Calculated properties

With r2SCAN, we obtain for Ba2 Na3 Se8 V2 (space group P2, #3) a heat of formation of -1.4 eV/atom. Calculations on N3 P1 W1 (space group C2/c, #15) with r2SCAN yield a heat of formation of -0.5 eV/atom.